Calculated properties

trigonal CaAlSiH (P3m1) by DFT (r2SCAN) -> hole effective mass in the ab plane 0.42 m_e, c-axis hole effective mass 0.49 m_e
rhombohedral magnesium manganese plutonium oxide Mg2MnPuO6 (R3) by r2SCAN+U -> hole effective mass in the ab plane 5.8 m_e, c-axis hole effective mass 4.2 m_e
rhombohedral ScAm(BO3)2 (R-3) by DFT (r2SCAN) -> hole effective mass in the ab plane 6.3 m_e, c-axis hole effective mass 10 m_e
orthorhombic lead zirconium fluoride PbZrF6 (Cmme) by DFT (r2SCAN) -> hole effective mass along the b axis 0.72 m_e, c-axis hole effective mass 0.76 m_e, m*_h,a 5.4 m_e
CaSnWO6 (P-31c) by DFT (r2SCAN) -> hole effective mass in the ab plane 6.2 m_e, c-axis hole effective mass 3.4 m_e
triclinic C13H16Ru (P-1) by r2SCAN+rVV10 -> m_h* at 14° from [11−1] 8.2 m_e, m_h* at 12° from [011] 16 m_e, m_h* at 17° from [101] 21 m_e
C4H8N16O2 (P-1) by r2SCAN+rVV10 -> m_h* at 23° from [011] 3.4 m_e, m_h* at 15° from [01−1] 12 m_e
KCd2MoF8 (P2/m) by r2SCAN+U -> hole effective mass m_h* at 4° from the (001) normal 12 m_e
monoclinic calcium titanium oxide Ca2TiO4 (P2_1/c) by DFT (r2SCAN) -> m_h at 2° to [100] 3.0 m_e, hole effective mass along the b axis 15 m_e, hole effective mass m_h* at 2° from the (001) normal 20 m_e
monoclinic rubidium yttrium actinium oxide Rb2YAcO4 (P2/m) by DFT (r2SCAN) -> m_h at 3° to [100] 0.68 m_e, hole effective mass along the b axis 1.4 m_e, hole effective mass m_h* at 3° from the (001) normal 3.1 m_e
rhombohedral rubidium sodium bismuth oxide RbNa6BiO6 (R-3m) by DFT (r2SCAN) -> hole effective mass in the ab plane 6.8 m_e, c-axis hole effective mass 16 m_e
tetragonal silver aluminum selenide AgAlSe2 (P-4m2) by r2SCAN+rVV10 -> hole effective mass in the ab plane 1.1 m_e, c-axis hole effective mass 1.0 m_e